Crystal & Space group & Method & Result \\
\hline
AcCo2PaO6 & R-3 & HSE06 & calculated direct band gap 4.04 eV; calculated E_g^SOC 3.77 eV \\
Li2AmSiO4 & I-42m & r2SCAN & n-type DOS effective mass 0.32 mₑ; effective density of states in the conduction band at 300 K 4.6e+18 cm⁻³; spacing of the two lowest conduction bands in the spin channel of the CBM 0.55 eV; spin splitting between the conduction band edges 0.15 eV; effective hole mass 26 mₑ; hole DOS mass m_dh 26 mₑ \\